A surface In atom (bonded to 4 O, and to 2 F of the adsorbate; 1.0 Å below the adsorbate-free surface's top heavy atom) beside reacted MoF6 (split into F5MoO (with O from the slab, on In) and F (on In)) on clean In₂O₃(111) (bixbyite, space group Ia-3) (adsorption density 0.56 nm⁻²) was studied in r²SCAN ΔSCF on r²SCAN+rVV10 geometries (remark: its lab check passed, but had no case like this; other products may be lower), where its In 3d5/2 relative binding energy (substrate line set to zero) equals 0.43 eV, its ΔBE_initial(In 3d5/2) vs. substrate peak equals 0.22 eV and its In 3d5/2 core-level shift from the substrate line (final-state part only) equals 0.21 eV.

Within HSE06 ΔSCF on r²SCAN+rVV10 geometries, a surface In atom (bonded to 2 P, and to N of the adsorbate; 0.7 Å below the adsorbate-free surface's top heavy atom) beside reacted NF3 (split into N (on In and P), 2 × F (on P) and F (on In)) on clean InP(110) surface (adsorption density 0.68 nm⁻²) (remark: its lab check passed, but had no case like this; other products may be lower) is found to have an In 3d5/2 relative binding energy (substrate line set to zero) of 0.82 eV.

Within RPBE ΔSCF on r²SCAN+rVV10 geometries, an In atom (in C2H6In; bonded to 2 C, and to O of the surface) of the adsorbed product of the step InMe3 → InMe2* + Me* on Ru(0001)-(2×2) with 0.25 ML of O in hcp sites (adsorption density 0.99 nm⁻²) (remark: not checked against measurements; the product may have lower forms) is found to have a work-function-corrected In 3d5/2 core-level shift relative to In bonded to 3 C in gaseous InMe3 (adsorbate-free surface Φ added) of 0.00 eV.

Within HSE06 ΔSCF on r²SCAN+rVV10 geometries, a surface In atom (bonded to 3 As, and to Cl of the adsorbate; 0.3 Å below the adsorbate-free surface's top heavy atom) beside the adsorbed product of the step HfCl4 → HfCl3* + Cl* on clean InAs(110) surface (adsorption density 0.64 nm⁻²) (remark: its lab check passed, but had no case like this; the product may have lower forms) is found to have an In 3d5/2 relative binding energy (substrate line set to zero) of 0.11 eV.